DFT results

AlSb (F-43m) with Cd on 3.12% of the Al sites (5.4×10²⁰ cm⁻³) (periodic array of neutral dopants, at the undoped r2SCAN+rVV10 lattice, no spin-orbit coupling) was studied in HSE06 on r²SCAN geometries (remark: this method missed its lab check), where its calculated bandgap shift of the undoped host with the same number of holes and a uniform compensating background equals 0.001 eV, its optical effective mass of the undoped host with the same number of holes in a jellium background equals 0.412 m_e and its bare plasma energy of the undoped host with the same number of holes in jellium equals 1.34 eV.

Within HSE06 on r²SCAN geometries, InAlP₂ (space group P-4m2) in which Mg replaces 6.25% of the Al atoms (6.8×10²⁰ cm⁻³) (ordered alloy supercell, periodic charge-neutral doping, pristine r2SCAN lattice constants, SOC not included) (remark: this method missed its lab check) is found to have a calculated bandgap shift of the undoped host with the same number of holes and a uniform compensating background of -0.005 eV, an optical effective mass of the undoped host with the same number of holes in a jellium background of 0.621 m_e and a bare plasma energy of the undoped host with the same number of holes in jellium of 1.23 eV.

Se_N-doped cubic BN (F-43m) at 6.25% N-site occupancy (5.3×10^21 cm^-3) (periodically repeated neutral dopants, lattice constants fixed at the undoped r2SCAN values, no SOC) was studied in TASK on r²SCAN geometries (remark: the same calculation in HSE06 missed its lab check), where its calculated ΔEg (undoped host, same electron density, jellium background) equals -0.117 eV, its conductivity effective mass of the undoped host with an equal electron concentration in jellium equals 0.450 m_e and its unscreened ħω_p (undoped host, same electron count, jellium background) equals 4.03 eV.

InP (F-43m) with a substitutional calcium concentration of 1.2×10²¹ cm⁻³ (6.25% of the indium sublattice) (regular array of uncharged dopant atoms, r2SCAN+rVV10-optimized cell of the undoped host, spin-orbit effects omitted) was studied in LAK on r²SCAN geometries (remark: the same calculation in HSE06 missed its lab check), where its calculated bandgap shift of the undoped host with the same number of holes and a uniform compensating background equals 0.018 eV, its upward shift of the absorption onset energy (pristine host, same hole density, uniform neutralising background) equals 0.477 eV, its optical effective mass of the undoped host with the same number of holes in a jellium background equals 0.581 m_e and its bare plasma energy of the undoped host with the same number of holes in jellium equals 1.71 eV.